evGW0@r2SCAN predicts that Zn3SSe2 (space group I-4m2) (+0.8% biaxial strain in the (001) plane) has a theoretical E_gap of 3.0 eV.